dissociative electron attachment to gas-phase SeO2 yielding SeO⁻ + O by B2GP-PLYP-D3(BJ)//ωB97X-D3(BJ) (remark: not checked against measurements) → reaction threshold energy from thermochemistry at 0 K 2.77 eV
gas-phase I⁺ formation via e⁻ + PI → P + I⁺ + 2e⁻ by ωB97M-V//ωB97X-D3(BJ) (remark: not checked against measurements) → reaction threshold energy from thermochemistry at 0 K 12.45 eV
e + RuCl2(CO)3 → Cl + RuCl(CO)3+ + 2e (dissociative ionization, gas phase) by PBE0-D3(BJ)//ωB97X-D3(BJ) (remark: not checked against measurements) → reaction threshold energy from thermochemistry at 0 K 11.01 eV
the gas-phase dissociative ionization e⁻ + SnMe3(CH2SiMe3) → SnMe2(CH2SiMe3) + CH3⁺ + 2 e⁻ by B2GP-PLYP-D3(BJ)//ωB97X-D3(BJ) (remark: not checked against measurements) → reaction threshold energy from thermochemistry at 0 K 12.69 eV